Calculated properties

At the r²SCAN+rVV10//rev-vdW-DF2 level, Pt(PF3) adsorbed on Si-terminated PtSi(011) (axes b < a < c) with 10.1 Si per nm² adsorbed beforehand (lateral cell area: 1.58 nm²) (remark: the same calculation in rev-vdW-DF2 missed its lab check on clean surfaces) shows a formation energy referenced to solid Pt and gas-phase HF, PH3 and H2 of -4.02 eV and a coverage-induced change in adsorption energy from the clean surface (positive if weaker) of -0.81 eV.

According to r²SCAN, Al-on-Zr substitutional defect near the amorphous ZrO2/amorphous Al2O3 heterointerface (2.7 Å into the amorphous ZrO2 from interface 1, at a site bonded to 8 O, Fermi level at the VBM of amorphous ZrO2, against fcc Al and hcp Zr) (remark: one site in one model; not checked against measurements) has an E^f (q = 0) of 4.43 eV.

At the RPBE//rev-vdW-DF2 level, Al(CH3)2 adsorbed on Al/Ni-terminated NiAl(110) precovered with 1.2 iPr-dad per nm² (1.64 nm² cell, iPr-dad: 1,4-diisopropyl-1,4-diazabutadiene) (remark: the same calculation in rev-vdW-DF2 missed its lab check on clean surfaces) shows a formation energy with Al(s), CH4(g) and H2(g) as reference states of 1.17 eV.

According to optB88-vdW//rev-vdW-DF2, H adatom on Al/Co-terminated CoAl(110) pre-dosed with Al(CH3) at 6.6 nm⁻² (lateral cell area: 0.91 nm²) (remark: the same calculation in rev-vdW-DF2 missed its lab check on clean surfaces) has a formation energy w.r.t. H2 gas of -0.40 eV and a coverage-induced change in adsorption energy from the clean surface (positive if weaker) of 0.28 eV.

According to HSE, In-on-Al substitutional defect near the amorphous Al2O3/amorphous InGa3Zn2O8 heterointerface (0.0 Å into the amorphous InGa3Zn2O8 from interface 2, at a site bonded to 4 O, Fermi level at the VBM of amorphous InGa3Zn2O8, against tetragonal In and fcc Al) (remark: one site in one model; a hybrid's energy for a metal is a doubtful reference; not checked against measurements) has an E^f (q = +1) of 3.24 eV and an E^f (q = 0) of 4.29 eV.

At the RPBE//rev-vdW-DF2 level, CHCHCHC on the Al-terminated (10-11) surface of Ni2Al3 (remark: the same calculation in rev-vdW-DF2 missed its lab check) shows an energy of formation from CH4(g) and H2(g) of 4.87 eV.

At the r²SCAN level, an O vacancy near the Al2O3/As-terminated In0.5Ga0.5As(001) interface (3.6 Å into the amorphous Al2O3 from interface 2, the lower As-terminated (001) face of In0.5Ga0.5As against Al2O3, at a site bonded to 3 Al, Fermi level at the VBM of In0.5Ga0.5As, against O2 molecules) (remark: one site in one model; includes a wider rearrangement of the stack; not checked against measurements) shows an E^f (q = +1) of 6.65 eV.

According to r²SCAN+rVV10//rev-vdW-DF2, SiHI2 on the Si-terminated (110) surface of Mo3Si precovered with 5.9 I/nm² (lateral cell area: 1.35 nm²) (remark: the same calculation in rev-vdW-DF2 missed its lab check on clean surfaces; the layer rearranges into a higher form than its reference, and a lower one may exist) has an energy of formation from HI(g), SiH4(g) and H2(g) of -1.05 eV.